First-principles data

triclinic Cu1 Er2 O14 S2 Te2 (space group No. 2)
functional: r2SCAN meta-GGA
single-axis rms displacement u_rms (Er, 298 K): 0.077 Å
single-axis rms displacement u_rms (Cu, 298 K): 0.083 Å
single-axis rms displacement u_rms (Te, 298 K): 0.078 Å
single-axis rms displacement u_rms (S, 298 K): 0.079 Å
single-axis rms displacement u_rms (O, 298 K): 0.103 Å

trigonal As2 Mn1 O6 (space group No. 162)
functional: r²SCAN+U
single-axis rms displacement u_rms (Mn, 298 K): 0.080 Å
single-axis rms displacement u_rms (As, 298 K): 0.058 Å
single-axis rms displacement u_rms (O, 298 K): 0.071 Å

rhombohedral Mg2 Ni1 O6 W1 (space group No. 146)
functional: r²SCAN+U
single-axis rms displacement u_rms (Mg, 298 K): 0.075 Å
single-axis rms displacement u_rms (Ni, 298 K): 0.066 Å
single-axis rms displacement u_rms (W, 298 K): 0.055 Å
single-axis rms displacement u_rms (O, 298 K): 0.073 Å

rhombohedral Ba1 Mn2 O8 P2 (space group No. 148)
functional: r²SCAN+U
single-axis rms displacement u_rms (Ba, 298 K): 0.099 Å
single-axis rms displacement u_rms (Mn, 298 K): 0.087 Å
single-axis rms displacement u_rms (P, 298 K): 0.071 Å
single-axis rms displacement u_rms (O, 298 K): 0.093 Å

monoclinic F5 Fr1 K4 (space group No. 12)
functional: r2SCAN meta-GGA
single-axis rms displacement u_rms (Fr, 298 K): 0.132 Å
single-axis rms displacement u_rms (K, 298 K): 0.135 Å
single-axis rms displacement u_rms (F, 298 K): 0.147 Å

6H-Ba3GdRu2O9
functional: r2SCAN meta-GGA
single-axis rms displacement u_rms (Ba, 298 K): 0.097 Å
single-axis rms displacement u_rms (Gd, 298 K): 0.063 Å
single-axis rms displacement u_rms (Ru, 298 K): 0.060 Å
single-axis rms displacement u_rms (O, 298 K): 0.103 Å

tetragonal Mo1 O6 Y2 (space group No. 142)
functional: r2SCAN meta-GGA
single-axis rms displacement u_rms (Y, 298 K): 0.069 Å
single-axis rms displacement u_rms (Mo, 298 K): 0.088 Å
single-axis rms displacement u_rms (O, 298 K): 0.097 Å

orthorhombic Pd3 Te2 (space group No. 63)
functional: r2SCAN meta-GGA
single-axis rms displacement u_rms (Pd, 298 K): 0.113 Å
single-axis rms displacement u_rms (Te, 298 K): 0.100 Å